Simulation summary

- RuSi (ruthenium monosilicide) (space group Pm-3m, No. 221), Cl at a vacancy trap on the Ru sublattice: RPBE on rescaled r2SCAN geometries (remark: not checked against measurements; the small cell strains the interstitial, raising its energy) log10 of the vacancies per host atom needed to trap half of the Cl (100 °C) -60.6, log10 of the vacancies per host atom needed to trap half of the Cl (400 °C) -34.3, log10 of the vacancies per host atom needed to trap half of the Cl (800 °C) -22.1
- Ni$_3$Al (trinickel aluminide) (space group Pm-3m, No. 221), Cl at a vacancy trap on the Ni sublattice: r2SCAN (remark: not checked against measurements; run without spin, though r2SCAN would give the crystal moments; the small cell strains the interstitial, raising its energy) log10 of the vacancies per host atom needed to trap half of the Cl (100 °C) -48.4, log10 of the vacancies per host atom needed to trap half of the Cl (400 °C) -27.0, log10 of the vacancies per host atom needed to trap half of the Cl (800 °C) -17.0
- TiN (titanium(III) nitride) (space group Fm-3m, No. 225), Cl at a vacancy trap on the N sublattice: PBEsol on rescaled r2SCAN geometries (remark: not checked against measurements; the small cell strains the interstitial, raising its energy) log10 of the vacancies per host atom needed to trap half of the Cl (100 °C) -89.9, log10 of the vacancies per host atom needed to trap half of the Cl (400 °C) -49.5, log10 of the vacancies per host atom needed to trap half of the Cl (800 °C) -30.7